{"compound": "gaseous Bi(NMe2)3", "system": "name: tris(dimethylamido)bismuth", "method": "ωB97X-D3(BJ)", "Bi-N distance (center to ligand) [Å]": 2.120, "smallest N-Bi-N angle [degrees]": 91, "largest N-Bi-N angle [degrees]": 105}
{"compound": "gaseous Bi(NH2)3", "method": "PBE0-D3(BJ)", "Bi-N distance (centre to ligand) [Å]": 2.132, "intrinsic atomic orbital charge on the central Bi [e]": 1.13, "Bader charge on the central Bi [e]": 1.44}
{"compound": "gaseous Bi(NHMe)3", "method": "PBE0-D3(BJ)", "Bi-N distance (centre to ligand) [Å]": 2.134, "intrinsic atomic orbital charge on the central Bi [e]": 1.11, "Bader charge on the central Bi [e]": 1.45}